Simulation summary

Crystal, Symmetry, Case, Method, Remark, "Equilibrium Ea for Ta-vacancy-assisted diffusion from the ground-state site, Ta-rich [eV]", "Equilibrium activation energy Q for diffusion via Ta vacancies in the N-rich limit, measured from its lowest-energy site [eV]"
hexagonal tantalum mononitride, P-62m, "Pd solute, rich limits set by the pure elements or spontaneous vacancies, ignoring other compounds", PBEsol on r2SCAN geometries, the same calculation in r2SCAN missed its lab check; may not be converged with the cell's size; this route is in doubt, 6.78, 4.09